{"compound": "subsurface interstitial C under the Al/Ru-terminated RuAl(110) surface", "system": "1.3 C atoms/nm², most stable site up to 2.15 Å deep", "method": "rev-vdW-DF2", "lowest of the three vibrational frequencies of C (host atoms fixed) [1/cm]": 496, "second lowest of the three C normal-mode frequencies in a rigid host [1/cm]": 530, "highest of the three vibrational frequencies of C (host atoms fixed) [1/cm]": 675}